Simulation summary

formula  symmetry  functional  reflectance dip wavelength [nm]  minimum reflectance of the dip [%]
trigonal Hf3NbC2As2  P3m1  r2SCAN  440  39
Sr2CaLaO4  P2/m  r2SCAN  560  2
Er4Os7Ge6  Im-3m  r2SCAN  420  40
rhombohedral CaAg4Sb2  R-3m  r2SCAN  460  46
orthorhombic Ta6Mo5Zn  Immm  r2SCAN  400  51
MnNiCuGa  F-43m  r2SCAN  440  41
SrPdGaSi2  I-4m2  r2SCAN  660  46
tetragonal SrIr2Ge2  I4/mmm  r2SCAN  490  36
Th3Co3Sb4  I-43d  r2SCAN  560  43
tetragonal NbRh3Al2  P4/mmm  r2SCAN  650  53
SrCa  Pmma  r2SCAN  570  57
tetragonal MgTiPt4Zn2  P4/mmm  r2SCAN  550  49
hexagonal RhIn6Sb2  P-62m  r2SCAN+rVV10  420  63
tetragonal Y2RuPdC  P4/mmm  r2SCAN  500  37
rhombohedral Y4Ir3  R-3m  r2SCAN  400  36
Ba6IrPt2  R-3  r2SCAN  470  26
trigonal Y2HfRh3  P-3m1  r2SCAN  410  34
RhZnIn  Cmcm  r2SCAN  520  35
tetragonal NaRhBi  P4/nmm  r2SCAN  480  36
tetragonal CaNi2Sb2  I4/mmm  r2SCAN  460  34
tetragonal Ba2CuAu3Ge4  P-4m2  r2SCAN  500  39
rhombohedral Al8BC5  R-3m  r2SCAN  670  11
orthorhombic CaAuZn  Pnma  r2SCAN  630  52
orthorhombic ZrNi  Pmma  r2SCAN  460  43
orthorhombic Er3Cu4Sn4  Immm  r2SCAN  600  45
orthorhombic Mg3Co2P2  Cmcm  r2SCAN  410  36
tetragonal Mg2TiRh4Ga  P4/mmm  r2SCAN  570  50
orthorhombic LaPtAu  Pmma  r2SCAN  510  40
cubic MgPdPtAl  F-43m  r2SCAN  430  31
orthorhombic CaLaNi2Al4  Amm2  r2SCAN  620  48
Ca2HfTiAs4  P2/m  r2SCAN  490  33
tetragonal CaPd2Zn4  P42/mnm  r2SCAN  430  44